Task: estimate the r2SCAN+rVV10 result for the RuO₄/CoSi₂(111) adsorption system, bare substrate with Si-Co-Si trilayer termination (non-dissociative adsorption, θ = 0.91 nm⁻²) (remark: partly dissociated, with a bond stretched by over 18%; at best metastable, as a reacted form is lower in r2SCAN+rVV10; a bond of the surface opens).
Answer: shortest interfacial Ru-Co bond, adsorbate Ru to substrate Co 2.41 angstrom, shortest interfacial O-Si bond, adsorbate O to substrate Si 1.61 angstrom and largest Ru-O bond length change upon adsorption 0.319 angstrom